We ran G0W0 from r²SCAN, with spin-orbit coupling where it matters, at 300 K on orthorhombic lithium indium sulfide and found that its density-of-states mass of the holes by G0W0 is 1.68 mₑ.
When NaGaP [C2/m] is calculated with G0W0 from r²SCAN, with spin-orbit coupling where it matters, at 300 K, the density-of-states mass of the holes by G0W0 is 1.31 mₑ.
When BiRhTe [P213] (start: HSE06, carriers: holes) is calculated with G0W0 from HSE06, with spin-orbit coupling where it matters, at 300 K, the density-of-states mass of the holes by G0W0 is 1.22 mₑ.
We ran G0W0 from r²SCAN, with spin-orbit coupling where it matters, at 300 K on AgMg2GaS4 [I-42m] and found that its density-of-states mass of the holes by G0W0 is 5.59 mₑ.
We ran G0W0 from r²SCAN, with spin-orbit coupling where it matters, at 300 K on zinc blende indium(III) phosphide [F-43m] and found that its density-of-states mass of the holes by G0W0 is 0.89 mₑ.
We ran G0W0 from r²SCAN, with spin-orbit coupling where it matters, at 300 K on CaIn2P2 [P63/mmc] and found that its density-of-states mass of the holes by G0W0 is 0.46 mₑ.
When SrCaSi [Pnma] is calculated with G0W0 from r²SCAN, with spin-orbit coupling where it matters, at 300 K, the density-of-states mass of the holes by G0W0 is 1.57 mₑ.
We ran G0W0 from r²SCAN, with spin-orbit coupling where it matters, at 300 K on MgS [F-43m] and found that its density-of-states mass of the holes by G0W0 is 3.31 mₑ.